According to r²SCAN, Fe2Co4NiPtB4 (Amm2) (remark: doubtful: the cell and its end members may not have kept one structure) has an enthalpy of mixing ΔH_mix from the Fmm2 end members FeCo2NiB2 and FeCo2PtB2 of -6.697 meV per atom.
According to r²SCAN, HfAlSi (P-62m, no. 189) has a density of 7.893 g cm⁻³, a mean nearest-neighbour distance of 2.577 Å, an a of 6.745 Å, a unit-cell parameter c of 3.741 Å and an average Hf-site bond length (11 nearest neighbors) of 2.890 Å.